- Rh2SnTe (rhodium tin telluride) in Pmn21: r2SCAN+rVV10 bulk elastic modulus 144 GPa
- Pd5Pb3 intermetallic in C2/c, (31-3) facet: r2SCAN surface energy 0.9 J/m²
- P2S7 in P-1: r2SCAN+D4 surface sulfur vacancy formation energy 0.44 eV
- Hf2BBi2 in P-3m1: r2SCAN formation enthalpy -0.5 eV atom⁻¹
- Zn2VF6 (zinc vanadium fluoride) in P42/mnm: r2SCAN+U formation enthalpy -2.7 eV atom⁻¹
- Pd3Bi2S2 (palladium bismuth sulfide) in I213: PBEsol formation enthalpy -0.4 eV atom⁻¹
- NiIn8Se7 (nickel indium selenide) in R3m, (10-14) facet, no spin: r2SCAN+rVV10 (remark: perhaps lowered by a distortion) surface energy 0.5 J/m²
- Bi3HfTiTa11O36 in P1, (10-1) facet: r2SCAN surface energy 0.7 J/m²
- MgCdSe2 (magnesium cadmium selenide) in P-4m2: HSE06 calculated smallest direct band-gap energy Eg,dir 2.50 eV
- Tm2TeO6 in P321: r2SCAN calculated density 7.91 g/cc, energy relative to competing phases -99 meV atom⁻¹
- La6Zn2O6Te2Se3 in Imm2: evGW0 calculated electronic band gap 3.4 eV
- GeSi35C36 in P3m1: r2SCAN calculated density 3.31 g/cc, energy relative to competing phases 12 meV atom⁻¹, cohesion energy 6.41 eV atom⁻¹
- PdSi9 (palladium silicide) in P-3m1: r2SCAN formation enthalpy -0.1 eV atom⁻¹
- PCl3 in Pnma: r2SCAN+rVV10 formation enthalpy -0.9 eV atom⁻¹
- Sr2AlPN4 in I-4: HSE06 net magnetization 0.0 μ_B/atom
- CsTbMnS3 (cesium terbium manganese sulfide) in Cmcm: HSE06 (remark: 4f levels left out) calculated electronic band gap 3.1 eV
- Mg3ZnBeTe5 (magnesium zinc beryllium telluride) in P1: HSE06 calculated electronic band gap 3.2 eV
- BaTmCuS3 in P21/m: r2SCAN volume per atom 24 Å³ per atom
- Ca5Ge2Po2 in Cmce: r2SCAN bulk elastic modulus 41 GPa
- VRh4Cd4Zn intermetallic in Cmmm: r2SCAN formation enthalpy -0.3 eV atom⁻¹
- Sr3SnNb8O24 (strontium tin niobium oxide) in C2: r2SCAN volume per atom 13 Å³ per atom
- FeGe16Si6O44(PO4) in P1: r2SCAN (remark: the magnetic order is undecided) max. atomic moment 3.74 Bohr magnetons
- GaAlN2 (gallium aluminum nitride) in P3m1: the study of doping limits (r2SCAN, against HSE06's band edges) n-type doping limit (E_CBM − EF) -0.47 eV, p-type Fermi level limit above Ev 0.30 eV
- Na8GaAl4HSi6BO26F in P1, (01-1) facet: r2SCAN (remark: may be polar) surface energy 1.1 J/m²
- bixbyite In2O3 in Ia-3: G0W0@r2SCAN (with r2SCAN's spin-orbit coupling added) minimum vertical band gap from one-shot GW with spin-orbit coupling 2.85 eV, calculated G₀W₀+SOC gap difference Eg(direct) − Eg(fundamental) 0.00 eV
- Ti16N19 (titanium nitride) in Pmm2, no spin: r2SCAN volume per atom 11 Å³ per atom
- Ba2Nb2O5N in Cmcm: r2SCAN volume per atom 14 Å³ per atom
- K3SnTe3 in C2/m: r2SCAN+rVV10 formation enthalpy -1.0 eV atom⁻¹
- Ho2ScHfRe6Ir2 in P3m1: r2SCAN modulus of rigidity 83 GPa, Young modulus 222 GPa
- Cd3ZnTe4 in I-42m: r2SCAN+rVV10 calculated density 5.77 g/cc, energy relative to competing phases 4 meV atom⁻¹, cohesion energy 2.48 eV atom⁻¹
- ScZrFe4 intermetallic in F-43m, (331) facet: r2SCAN surface energy 2.4 J/m²
- K4RuSb3F24 in Pmmm: r2SCAN formation enthalpy -2.7 eV atom⁻¹